First-principles data

According to DFT (r2SCAN), a C atom occupying a N lattice site (C_N) (3-fold site) in BaN3Cl [P2_1/m] (1-in-18 replacement) has a M_tot per cell of 1 μ_B and a maximum atom-resolved spin moment of 0.288 μ_B.